Compound & Symmetry & Functional & Calculated E$_g$ [eV] \\
\hline
In$_3$Ga$_5$Se$_5$S$_3$ & P3m1 & HSE06+D3(BJ) & 1.63 \\
Zr$_6$BSi$_2$ & P-62m & BLYP & 0.00 \\